{"compound": "MoOCl4* → MoCl4* + O* on Mo(110) precovered with 5.3 Cl/nm²", "system": "surface cell area 1.12 nm²", "method": "rev-vdW-DF2", "remark": "this method missed its lab check on clean surfaces' barriers; the saddle has no imaginary mode on a rigid slab; the layer rearranges into a higher form than its reference, and a lower one may exist; the barrier may be too low, as DFT didn't follow the whole path", "transition-state level on the energy profile, with the gas-phase reactant as zero [eV]": -4.11, "E_TS(covered) − E_TS(clean), both relative to the gas phase [eV]": 1.81}